Q: What does ωB97M-V//ωB97X-D3(BJ) give for gaseous AgCl(N2) (name: chloro(dinitrogen)silver)?
A: The Ag 5s weight in the excess-electron MO of the fragmented anion is 75 %, the Cl 3p weight in the excess-electron MO of the fragmented anion is 9 %, the excess-electron orbital weight outside the occupied shells of the isolated atoms (dissociated anion) is 13 % and the square root of the mean-square radius of the fragmented anion's excess-electron orbital is 2.3 Å.